{"formula": "Co substituting for Cu at the (101)[010] symmetric tilt grain boundary in θ-CuAl2", "case": "1.08 solute atoms per nm²", "xc": "r2SCAN", "remark": "not checked against measurements; a lower structure of the clean boundary exists", "E_seg (best site, relative to the matching site in bulk CuAl2, negative if bound) [eV]": -0.20}